Calculated properties

Ag2Au5Pd2 (001) [#12], 8.1 Å thick layer
functional: rev-vdW-DF2
work function φ: 5.14 eV

CdCoOS (101) [#129], 10.2 Å thick layer
functional: HSE
remark: doubtful: it includes the strain energy of another functional's geometry
specific surface energy: -0.35 J/m^2

Ag2Se3Sn [#43], Mn_{Ag} (site 1 of 3), 1/8 substitution
functional: GGA-PBEsol
remark: doubtful: the moment doesn't fit the electron count, so bands are partly filled on this k-mesh
net spin magnetic moment per cell: 4.304 μB
maximum site-projected spin moment: 3.948 μB

Al5GaN4P2 [#8], neutral V_{Al} (site 3 of 5), 24-atom cell, chemical potentials of the pure elements
functional: HSE
remark: doubtful: it includes the strain energy of another functional's geometry
ΔE_f: 4.95 eV

MnSiSn5V2 [#5]
functional: GGA-PBEsol
density of states within about 0.4 eV of the Fermi energy: 0.611 states/eV per atom
spin polarisation in the vicinity of the Fermi level: -16.80 %
maximum site-projected spin moment: 2.368 μB

Ir4Ni2Pd3 [#71]
functional: DFT-LDA
remark: doubtful: it includes the strain energy of another functional's geometry
energy relative to the composition-weighted average of Ir4Ni5 and Ir4Pd5 in their I4/mmm forms: 30.36 meV/atom

InSn2Te3 (11-20) [#164], 6.6 Å thick layer
functional: HSE
remark: doubtful
density of states within about 0.2 eV of the Fermi energy: 0.309 states/eV per atom

F7GaRbSc [#38]
functional: SevenNet-l3i5 (machine-learned potential)
enthalpy of formation: -3.22 eV/atom

K2N4TiW [#82], neutral Ti_{W}, 40-atom cell, chemical potentials of the pure elements
functional: r²SCAN
ΔE_f: 2.00 eV

BrH2I3Y2 [#156], neutral V_{Y} (site 1 of 2), 32-atom cell, chemical potentials of the pure elements
functional: DFT-LDA
remark: doubtful: it includes the strain energy of another functional's geometry
ΔE_f: 8.93 eV

C3N6Y2 [#12], Ag_{Y}, 1/6 substitution
functional: GGA-PBEsol
remark: doubtful
net spin magnetic moment per cell: 0.183 μB
maximum site-projected spin moment: 0.028 μB

ordered CoGe0.2Si0.8 (110) [#83], 18.1 Å thick layer
functional: BLYP
density of states within about 0.2 eV of the Fermi energy: 0.488 states/eV per atom

AuSrZn3 (100) [#107], 4.3 Å thick layer
functional: r2SCAN+SOC
work function φ: 3.13 eV

BiFS [#62], neutral F_{i}, 24-atom cell, chemical potentials of the pure elements
functional: DFT-LDA
remark: doubtful: it includes the strain energy of another functional's geometry
ΔE_f: -0.92 eV

IrNb [#123]
functional: r2SCAN+SOC
density of states within about 0.4 eV of the Fermi energy: 0.823 states/eV per atom

V3Mo5N8 [P-6m2], In substituting for Mo (site 1 of 3), 6.67% In
functional: HLE17
density of states within about 0.4 eV of the Fermi energy: 0.492 states/eV per atom